When HfTi₂CN₂ (space group P3m1, #156) is calculated with SevenNet-l3i5 (machine-learned potential), the formation energy from the elements is -1.5 eV per atom.
When Al₂InBP₄ (space group P3m1, #156) is calculated with GW (G0W0@PBE), the theoretical band gap is 0.8 eV.